Simulation summary

HfTiO4 [#88]; GGA-PBEsol (remark: doubtful: the cell and its end members may not have kept one structure); mixing enthalpy with respect to P42/nmc HfO2 and P42/nmc TiO2 -54.56 meV/atom
La2HfZrO7 [Imma]; r²SCAN; hole effective mass (harmonic mean over directions) 0.835 m_e; isotropic shear modulus μ (Hill approximation) 91.89 GPa; Hill-averaged Young's modulus 234.1 GPa; highest phonon frequency at q = 0 for the cell used in the calculation 753.1 cm^-1; mixing enthalpy with respect to Fd-3m La2Zr2O7 and Fd-3m La2Hf2O7 0.142 meV/atom; Poisson's ratio ν_H in the Hill approximation 0.274
RuPdSi4 [#166], neutral palladium self-interstitial, 24-atom cell; GGA-PBE; maximum atomic displacement in the host lattice 2.324 Å
LiFe6Ge4 [#166], (10-11) slab, 8.4 Å film; r²SCAN (remark: not the ground state; doubtful); electron work function 3.7 eV